r²SCAN+rVV10 run on Ag(110) (Fm-3m)/ZnGeAs2(101) (I-42d) junction, lattice match 2 (remark: this method failed a lab check: work of separation) finished: W_sep = 1.11 J/m²
r²SCAN+rVV10 run on Fm-3m Ag(110) on C2/c NdNbO4(010) finished: shortest interfacial contact distance = 2.35 Å, interface dipole = 0.480 eV
r²SCAN+rVV10 with HSE06 band edges run on VFeSb(110) (F-43m) grown on BaSnO3(110) (Pm-3m) finished: valence band step from BaSnO3 to VFeSb = 2.54 eV, conduction band step from BaSnO3 to VFeSb = 1.40 eV
r²SCAN+rVV10 with HSE06 band edges run on Sc2S3(001) (Fddd) grown on Cu2HgSiTe4(001) (I-42m) finished: valence band step from Cu2HgSiTe4 to Sc2S3 = -1.01 eV, conduction band step from Cu2HgSiTe4 to Sc2S3 = 0.227 eV
r²SCAN+rVV10 run on Pn-3m SiC2N4(100) on Fm-3m CaO(100) finished: W_sep = 1.41 J/m², shortest interfacial contact distance = 1.66 Å, interface dipole = 4.06 eV
r²SCAN+rVV10 run on P4/mmm CoPt(100) on C2/m Al2O3(100) finished: shortest interfacial contact distance = 2.27 Å, interface dipole = 0.758 eV
r²SCAN+rVV10 with HSE06 band edges run on Ti3Al(10-10) (P63/mmc)/ZrO2(110) (P21/c) stack (remark: this method failed a lab check: a barrier's change between two metals on one substrate) finished: n-SBH = 1.18 eV, p-SBH = 4.02 eV
r²SCAN with HSE06 band edges run on ScSi/InAlP2(110) Schottky junction (remark: this method failed a lab check: a barrier's change between two contacts on one III–V crystal; this method failed a lab check: a barrier's change between two nitrides or other such compounds on Si or Ge) finished: n-SBH = 1.04 eV, p-SBH = 1.19 eV
r²SCAN+rVV10 run on CdP2(100) (Pna21)/Cs2TeCl6(100) (Fm-3m) junction finished: W_sep = 0.237 J/m², shortest interfacial contact distance = 2.74 Å, interface dipole = 1.27 eV
r²SCAN+rVV10 run on ZrSe2(0001) (P-3m1)/Sr3GaN3(0001) (P63/m) junction finished: W_sep = 0.606 J/m², shortest interfacial contact distance = 3.21 Å, interface dipole = 1.90 eV
r²SCAN+rVV10 run on XeF4(10-2) (P21/c)/CaZrO3(001) (Pnma) junction finished: W_sep = 1.42 J/m², shortest interfacial contact distance = 1.91 Å, interface dipole = 0.968 eV
HSE06+SOC run on junction between In0.25Ga0.75Sb and AlP0.0625Sb0.9375 (substrate: In0.25Ga0.75Sb(001)) finished: conduction band step from In0.25Ga0.75Sb to AlP0.0625Sb0.9375 = 0.554 eV, valence band step from AlP0.0625Sb0.9375 to In0.25Ga0.75Sb = 0.447 eV, computed band gap Eg of In0.25Ga0.75Sb = 0.320 eV, computed band gap Eg of AlP0.0625Sb0.9375 = 1.32 eV